First-principles data

1. aqueous [Cu(C2H4NO2)3]⁻, distorted square pyramidal, doublet, ligand bound by 3 amine N and 2 carboxyl O; ligand, in any protonation state: glycinate: ωB97M-V/SMD//B3LYP-D4 with no outer waters minimum Cu–N(amine) Wiberg bond order 0.23, greatest Cu–amino N bond order (Wiberg) to the ligand 0.24, lowest copper–carboxyl oxygen Wiberg bond order 0.07, maximum bond order (Wiberg) between Cu and a coordinated carboxyl O 0.19